Simulation summary

According to GGA-PBEsol, AuInY [P-62m] (r²SCAN geometry) has a ρλ along the a axis at constant λ of 62.6 ×10⁻¹⁶ Ω m², a ρ₀λ product along c (constant mean free path approximation) of 10.8 ×10⁻¹⁶ Ω m² and a resistivity scaling figure of merit ρλ (constant-λ approximation, from orientation-averaged σ) of 24.0 ×10⁻¹⁶ Ω m².
At the r²SCAN + spin-orbit coupling level, P3Rh [Im-3] (r²SCAN geometry) (remark: its Fermi surface is small, so slight doping could change this greatly) shows a ρ₀ × λ, isotropic constant electron mean free path of 271 ×10⁻¹⁶ Ω m².
According to HSE06 hybrid DFT, AgCl3Cs [I4/mmm] (r²SCAN geometry) (remark: without dispersion, so weakly bound layers or chains may lie too far apart) has a ρλ along the a axis at constant λ of 57.9 ×10⁻¹⁶ Ω m², a ρ₀λ product along c (constant mean free path approximation) of 157 ×10⁻¹⁶ Ω m² and a resistivity scaling figure of merit ρλ (constant-λ approximation, from orientation-averaged σ) of 73.3 ×10⁻¹⁶ Ω m².
According to r²SCAN + spin-orbit coupling, CuSi2Zr [P4/nmm] (r²SCAN geometry) has a ρλ along the a axis at constant λ of 13.3 ×10⁻¹⁶ Ω m², a ρ₀λ product along c (constant mean free path approximation) of 22.7 ×10⁻¹⁶ Ω m² and a resistivity scaling figure of merit ρλ (constant-λ approximation, from orientation-averaged σ) of 15.5 ×10⁻¹⁶ Ω m².